DFT results

MACE-MPA-0 (machine-learned potential) run on cubic CuNiCo₄ (F4̄3m) finished: longitudinal speed of sound in a polycrystal = 5.960 km/s, transverse speed of sound in a polycrystal = 2.963 km/s, elastic Debye temperature = 435.3 K
PET-OMat-S (machine-learned potential) run on Ga8N5P3 (P3m1) finished: shear modulus (Hill average) = 63.55 GPa, Young's modulus (Hill average) = 159.8 GPa, elastic constant C11 = 185.5 GPa, elastic constant C12 = 59.82 GPa, elastic constant C13 = 65.14 GPa, elastic constant C33 = 242.8 GPa
DFT (PBEsol) run on trigonal BeHg₂ZnS₄ (P3m1) finished: elastic constant C13 = 51.93 GPa, elastic constant C33 = 156.4 GPa, elastic constant C44 = 20.76 GPa, Poisson's ratio (Hill average) = 0.348, longitudinal speed of sound in a polycrystal = 4.023 km/s, transverse speed of sound in a polycrystal = 1.942 km/s
DFT (PBEsol) run on monoclinic Zr₈AgAuIn₂ (C2/m) finished: longitudinal speed of sound in a polycrystal = 4.261 km/s, transverse speed of sound in a polycrystal = 2.062 km/s, elastic Debye temperature = 250.7 K